| Compound | Space group | System | Theory | Result | observed |
|---|---|---|---|---|---|
| Sn₃Ge₄C | P3m1, No. 156 | neutral missing tin atom (site 1 of 3), simulation box of 32 atoms | LDA | N(E) within ~0.4 eV of EF 0.216 states/eV per atom | - |
| NiFeCaSi₂ | I4̄m2, No. 119 | (100) facet, 5.8 Å thick film | r2SCAN | vacuum work function 3.85 eV | - |
| CuSbS₂ | C2/c, No. 15 | (110) facet, 14.7 Å thick film | SOGGA | VBM depth below vacuum 4.57 eV | CuSbS2 (Pnma): ionisation energy = 4.98 eV (XPS) |
| Ni₅PdCo₂ | R3m, No. 160 | (112̄0) facet, 6.3 Å thick film | r2SCAN | vacuum work function 4.45 eV | - |